- Ga$_{2}$P$_{3}$O$_{9}$F$_{3}$ (P6$_{3}$/m): r2SCAN bulk over shear modulus 1.12, longitudinal sound speed 4.73 km/s, transverse sound speed 3.02 km/s, mean sound speed 3.32 km/s, Debye temperature 425 K, minimum lattice thermal conductivity 1.1 W/(m K)
- PdAsSe$_{4}$ (P2/m): r2SCAN+rVV10 (remark: metallic, and in good metals electrons carry most of the heat) bulk over shear modulus 1.93, longitudinal sound speed 3.36 km/s, transverse sound speed 1.86 km/s, mean sound speed 2.07 km/s, Debye temperature 220 K, minimum lattice thermal conductivity 0.50 W/(m K)
- Y2Mg2Pd3 (C2/m): r2SCAN (remark: metallic, and in good metals electrons carry most of the heat) bulk over shear modulus 2.97, longitudinal sound speed 4.20 km/s, transverse sound speed 2.02 km/s, mean sound speed 2.27 km/s, Debye temperature 246 K, minimum lattice thermal conductivity 0.60 W/(m K)
- Pt2HfGa (P63/mmc): r2SCAN (remark: metallic, and in good metals electrons carry most of the heat) bulk over shear modulus 2.73, longitudinal sound speed 4.38 km/s, transverse sound speed 2.17 km/s, mean sound speed 2.44 km/s, Debye temperature 282 K, minimum lattice thermal conductivity 0.73 W/(m K)
- Ni2PdSn4 (R-3m): r2SCAN (remark: metallic, and in good metals electrons carry most of the heat) bulk over shear modulus 2.23, longitudinal sound speed 4.51 km/s, transverse sound speed 2.39 km/s, mean sound speed 2.67 km/s, Debye temperature 298 K, minimum lattice thermal conductivity 0.72 W/(m K)
- Hf$_{2}$Ta$_{5}$Fe$_{6}$ (R$\bar{3}$m): r2SCAN (remark: metallic, and in good metals electrons carry most of the heat) bulk over shear modulus 1.95, longitudinal sound speed 4.60 km/s, transverse sound speed 2.54 km/s, mean sound speed 2.83 km/s, Debye temperature 339 K, minimum lattice thermal conductivity 0.88 W/(m K)
- NbWMo (Fmm2): r2SCAN (remark: metallic, and in good metals electrons carry most of the heat) bulk over shear modulus 2.37, longitudinal sound speed 5.60 km/s, transverse sound speed 2.91 km/s, mean sound speed 3.26 km/s, Debye temperature 381 K, minimum lattice thermal conductivity 0.98 W/(m K)
- Zn$_{2}$BeO$_{3}$ (Imm2): r2SCAN bulk over shear modulus 2.56, longitudinal sound speed 6.97 km/s, transverse sound speed 3.53 km/s, mean sound speed 3.96 km/s, Debye temperature 549 K, minimum lattice thermal conductivity 1.7 W/(m K)
- CoNi$_{3}$P$_{2}$ (Ibam): r2SCAN (remark: metallic, and in good metals electrons carry most of the heat) bulk over shear modulus 3.83, longitudinal sound speed 6.08 km/s, transverse sound speed 2.67 km/s, mean sound speed 3.02 km/s, Debye temperature 403 K, minimum lattice thermal conductivity 1.3 W/(m K)
- Cd4BeTe5 (I-4): r2SCAN+rVV10 bulk over shear modulus 2.66, longitudinal sound speed 3.46 km/s, transverse sound speed 1.73 km/s, mean sound speed 1.94 km/s, Debye temperature 183 K, minimum lattice thermal conductivity 0.38 W/(m K)
- ZrSb2 (Pnnm): r2SCAN (remark: metallic, and in good metals electrons carry most of the heat) bulk over shear modulus 1.60, longitudinal sound speed 4.60 km/s, transverse sound speed 2.68 km/s, mean sound speed 2.98 km/s, Debye temperature 304 K, minimum lattice thermal conductivity 0.65 W/(m K)
- TlBa2LaCu2O7 (Pmm2): r2SCAN bulk over shear modulus 2.05, longitudinal sound speed 4.98 km/s, transverse sound speed 2.71 km/s, mean sound speed 3.02 km/s, Debye temperature 365 K, minimum lattice thermal conductivity 0.95 W/(m K)